DFT results

ordered Ga1.5Al0.5PN [Amm2, No. 38] / TASK (remark: doubtful) / hole mass (harmonic mean over directions) 0.326 m_e
ZnAlInTiO6 [R3] / PBEsol / hole mass (harmonic mean over directions) 1.718 m_e / shear modulus (Hill average) 64.77 GPa / Young's modulus (Hill average) 173.1 GPa / elastic constant C11 300.0 GPa / elastic constant C12 154.9 GPa / elastic constant C13 103.0 GPa
Rb2PbI4 [C2/m, No. 12] / PBEsol / hole mass (harmonic mean over directions) 1.222 m_e / shear modulus (Hill average) 6.27 GPa / Young's modulus (Hill average) 16.06 GPa / Poisson's ratio (Hill average) 0.280 / longitudinal speed of sound in a polycrystal 2.068 km/s
Cu3PS4 [I-42m, No. 121] / LDA / hole mass (harmonic mean over directions) 0.397 m_e
Ba5Au2O8 [I4/mmm, No. 139] / r²SCAN / hole mass (harmonic mean over directions) 1.936 m_e
YCuOTe [P4/nmm, No. 129] / HSE06 (remark: doubtful) / hole mass (harmonic mean over directions) 0.431 m_e
ordered Ta0.5Nb0.5CoSi [P-4m2, No. 115] / PBEsol (remark: doubtful) / hole mass (harmonic mean over directions) 0.600 m_e
Li2TeI4Br2 [C2, No. 5] / rVV10 (remark: doubtful) / hole mass (harmonic mean over directions) 0.647 m_e
TlScCl2F4 [C2/m, No. 12] / TASK (remark: doubtful) / hole mass (harmonic mean over directions) 1.301 m_e
ordered ZrSn0.5Ge0.5O4 [Cmmm, No. 65] / r²SCAN / hole mass (harmonic mean over directions) 1.779 m_e / shear modulus (Hill average) 107.5 GPa / Young's modulus (Hill average) 277.0 GPa / Poisson's ratio (Hill average) 0.288 / longitudinal speed of sound in a polycrystal 7.849 km/s
K2Na2HgAs2 [R-3m, No. 166] / PBEsol / hole mass (harmonic mean over directions) 1.083 m_e / shear modulus (Hill average) 6.79 GPa / Young's modulus (Hill average) 18.12 GPa / elastic constant C11 30.51 GPa / elastic constant C12 9.48 GPa
NaMgSb [F-43m, No. 216] / PBEsol / hole mass (harmonic mean over directions) 0.222 m_e / shear modulus (Hill average) 20.95 GPa / Young's modulus (Hill average) 52.12 GPa / elastic constant C11 62.25 GPa / elastic constant C12 19.82 GPa